r2SCAN+rVV10 predicts that an Ag adatom on W(110) has a minimum adatom–W distance at the TS of the lowest-barrier hop of 2.70 angstrom, a height h at the TS of the most favorable hop, above the top atom of the clean surface of 2.30 angstrom, a Bader partial charge at the lowest-barrier hop's transition state of -0.15 e and an abs(m_s) of the adatom from Hirshfeld partitioning, saddle point of the lowest-barrier hop of 0.00 μ_B. rev-vdW-DF2 predicts that a single W adatom on bare tetragonal W2N(001), of the β-Mo2N type (remark: the adatom is metastable, as it's lower once it enters or rearranges the surface; the surface is metastable, as it has a lower form) has a d_min(adatom–W) at the lowest-energy adsorption site of 2.55 angstrom, a vertical adatom height in the most favourable adsorption site, referenced to the clean surface's outermost atom of 1.36 angstrom, a net atomic charge from Bader analysis at the most stable site of -0.12 e and an unsigned Hirshfeld spin moment of the adatom in its ground-state adsorption site of 0.00 μ_B.